{"compound": "NiCoIn", "space_group": "P6₃/mmc", "method": "SCAN", "magnetic moment [μB/atom]": 0.58}
{"compound": "cubic perovskite potassium trifluoronickelate", "system": "-0.75% biaxial strain parallel to (001)", "method": "DFT-PBE", "remark": "not the ground state", "magnetic moment [μB/atom]": 0.40}